First-principles data

| Compound | Symmetry | Method | Result |
|---|---|---|---|
| Ag5PTe2S4 | #38 | DFT (r2SCAN) | volume 23 Å³ per atom |
| C14H8Mn2MoN12 | #2 | r²SCAN+rVV10 | field gradient Vzz (Mo) 11.5 ×10²¹ V/m²; field gradient's asymmetry (Mo) 0.69; quadrupole coupling size (Mo) 6.11 MHz; highest NQR line (Mo) 1.70 MHz |